{"formula": "amorphous 5:1:6 indium-gallium-zinc oxide", "case": "O atom (bonded to 1 In and 3 Zn; 3.25 Å from the defect) at an O vacancy (charge +2; the missing O was bonded to 2 In and 2 Zn; nearest metals In at 2.5 Å, Zn at 2.6 Å, Zn at 2.6 Å, Zn at 2.6 Å and In at 2.7 Å)", "xc": "r2SCAN meta-GGA", "remark": "not checked against measurements; a learned potential made the glass; without the cell's charged background, about 0.2 eV higher per unit of positive charge; with the core hole its sign may differ", "initial-state O 1s binding-energy shift (relative to its element's mean in the defect-free film) [eV]": 0.14, "initial-state O 1s binding-energy shift (relative to the same atom without the defect) [eV]": 0.33}
{"formula": "the gas-phase reaction AsH2(NHtBu) → AsH + tBuNH2", "xc": "PBE0-D3(BJ)", "magnitude of the transition state's imaginary frequency [cm-1]": 1513, "As-H distance in the transition state (breaking bond) [Å]": 1.655, "As-N distance in the transition state (breaking bond) [Å]": 2.021, "N-H distance in the transition state (forming bond) [Å]": 1.367}
{"formula": "Al-Mo compound Al8Mo3", "sg": "C2/m", "case": "0.2 at.% excess Al, cell with β = 101°", "xc": "r2SCAN + dilute-defect thermodynamics", "remark": "this method missed its lab check on diffusion in compounds", "effective activation energy at 300 °C of diffusion by the Al vacancy, formation plus migration (along b) [eV]": 3.48, "effective activation energy at 300 °C of diffusion by the Al interstitial, formation plus migration (along b) [eV]": 3.61}
{"formula": "C", "sg": "Fd-3m", "case": "in tension along [111], other stresses relaxed", "xc": "r2SCAN meta-GGA", "remark": "this method missed its lab check", "ideal tensile strength (first peak of the true stress) [GPa]": 86.4, "ratio of the ideal strength to the Young's modulus": 0.070}
{"formula": "gas-phase reaction SiMe3(NiPr2) → SiHMe3 + iPrN=CMe2", "xc": "ωB97M-V//PBE0-D3(BJ)", "remark": "not checked against measurements", "activation enthalpy at 298 K (one step) [kJ/mol]": 322.0, "Gibbs energy of activation at 298 K and 1 bar (one step) [kJ/mol]": 326, "Gibbs energy of activation at 500 K and 1 bar (one step) [kJ/mol]": 327, "Gibbs energy of activation at 700 K and 1 bar (one step) [kJ/mol]": 329}
{"formula": "HfSi", "sg": "Pnma", "case": "randomly placed Si vacancies, 6.2 per 100 lattice sites, or 12% of the Si sites, atoms at rest, averaged over directions", "xc": "LDA + Kubo-Greenwood on PBEsol geometries", "remark": "not checked against measurements; spin-orbit coupling, which is left out, would probably raise it", "residual resistivity [μΩ cm]": 147, "residual resistivity per defect concentration [μΩ cm per % of sites]": 24}
{"formula": "SiHCl adsorbate on the Ni/Si-terminated NiSi(111) facet", "xc": "rev-vdW-DF2", "net Bader charge on the adsorbate [e]": -0.04, "work function change on adsorption (one adsorbate per 1.16 nm²) [eV]": 0.20, "highest harmonic wavenumber of the adsorbate [cm-1]": 2094}
{"formula": "gaseous Y(EtCp)3", "case": "name: tris(ethylcyclopentadienyl)yttrium", "xc": "ωB97M-V without VV10//ωB97X-D3(BJ)", "remark": "not checked against measurements", "mean static electronic polarizability [Å³]": 38.9}
{"formula": "dissociative electron capture by gaseous SiBrI to give SiI + Br⁻", "xc": "CCSD(T)//ωB97X-D3(BJ)", "remark": "not checked against measurements", "thermochemical threshold energy at 0 K [eV]": 0.27}
{"formula": "silicon (001) (clean, 2x1 reconstruction)", "case": "band of the skeletal bend at C bonded to four Si (mixed with the motion of the slab's own bonds; one mode per cell) at the reacting site after the step Si2H6(g) → Si2H5* + H* (at the two atoms of one dimer (bare Si and bare C)), 2.4 nm² cell", "xc": "DFT (PBEsol)", "remark": "not checked against measurements; the product may have lower forms", "infrared intensity (per cell, field normal to the surface) [km/mol]": 0.0}
{"formula": "P21/c-phase Hf0.5Zr0.5O2 doped with silicon (3.12% of cations) and containing uncompensated oxygen vacancies (3.12% of oxygen sites)", "case": "stress-free, one quasi-random Zr16Hf15SiO62 cell", "xc": "r2SCAN meta-GGA", "remark": "not checked against measurements", "mean static permittivity (at fixed strain)": 19.7, "mean optical permittivity": 5.13, "lowest principal static permittivity (at fixed strain)": 15.3, "middle principal static permittivity (at fixed strain)": 20.6, "highest principal static permittivity (at fixed strain)": 23.3}
{"formula": "β-ZrF4(100) slab with one ZrF4 unit added", "case": "reaction Zr* + 4 F* + 2 CH4(g) → ZrF2(CH3)2(g) + 2 HF(g) at the added Zr atom (originally bonded to 6 F), 1.54 nm² cell", "xc": "rev-vdW-DF2//r2SCAN+rVV10", "remark": "r2SCAN+rVV10 missed its lab check on which materials etch", "overall reaction energy per atom removed [eV]": 6.11}
{"formula": "freestanding Hf0.5Zr0.5O2 membrane with (111) faces and 5 cation layers, derived from the polar oIII polymorph (Pca2_1)", "case": "polar axis c, Hf and Zr in alternate planes, with 1 × (O replaced by N on the positive face and H⁺ added on the negative face) per 45 Å² cell", "xc": "one-shot HSE06 on r2SCAN+rVV10 orbitals and geometries", "remark": "not checked against measurements; sensitive to the arrangement of H; the k-mesh can miss a band edge", "electron affinity (from the bulk band edge, polarization's positive face) [eV]": 2.10, "electron affinity (from the bulk band edge, polarization's negative face) [eV]": 1.39}
{"formula": "ordered In0.75Al0.25As", "sg": "P-43m", "case": "titanium at the aluminum position (TiAl), an ordered alloy", "xc": "DD-RSH-CAM", "remark": "this method missed its lab check on levels", "zero phonon line (electron capture at charge +1) [eV]": 0.86, "relaxation energy (electron capture at charge +1) [eV]": 0.19, "mean phonon energy (electron capture at charge +1) [meV]": 26, "lower bound on the Huang Rhys factor (electron capture at charge +1)": 7.6, "classical barrier to nonradiative capture (electron capture at charge +1) [eV]": 0.58, "emission peak if radiative (electron capture at charge +1) [eV]": 0.67}
{"formula": "C1 Si1", "sg": "P63mc", "case": "substitutional Al on the Si site at the (5,3) triple Shockley stacking fault on the (0001) plane, 4H polytype, Zhdanov numbers counted towards the Si face, charge -1, relative to its hexagonal site in the bulk on the polar fault's lower-energy side", "xc": "PBEsol on rescaled r2SCAN geometries (VASP)", "remark": "not checked against measurements; uncertain by about 0.01 eV from the potential step across the fault", "site energy (0.9 Å from the fault's middle towards the anion face, in cubic stacking) [eV]": 0.137, "site energy (1.6 Å from the fault's middle towards the cation face, in hexagonal stacking) [eV]": 0.068}
{"formula": "amorphous InGaZnO4 of low density (5.24 g/cm³)", "case": "O atom (bonded to 2 In and 2 Zn; 3.12 Å from the defect) at an O vacancy (charge +2; the missing O was bonded to 1 In, 1 Ga and 1 Zn; nearest metals Zn at 2.2 Å, Ga at 3.0 Å, Zn at 3.4 Å, In at 3.4 Å and Zn at 3.4 Å)", "xc": "r2SCAN meta-GGA", "remark": "such values missed their lab check; a learned potential made the glass; the structure isn't a minimum in HSE06; includes a lasting rearrangement of the glass", "quadrupole coupling C_Q of ¹⁷O [MHz]": -3.40, "field-gradient asymmetry η": 0.56}